First-principles data

Task: estimate the PBEsol ΔSCF on r²SCAN+rVV10 geometries result for an In atom (bonded to 3 C, and to O of the surface) of intact adsorbed InMe3 on bare monoclinic HfO2(001) (coverage 0.95 per nm²) (remark: not checked against measurements; the surface is metastable, as it has a lower form).
Answer: ΔBE(In 3d5/2) vs. In bonded to 3 C in InMe3(g) -0.38 eV

Q: What does HSE06 ΔSCF on r²SCAN+rVV10 geometries give for a surface In atom (bonded to 3 P, and to Cl of the adsorbate; 0.3 Å below the adsorbate-free surface's top heavy atom) beside reacted SiHCl3 (split into Cl2HSi (on P) and Cl (on In)) on bare InP(110) (coverage 0.68 per nm²) (remark: its lab check passed, but had no case like this; other products may be lower)?
A: The ΔEB(In 3d5/2) relative to the substrate line is 0.10 eV.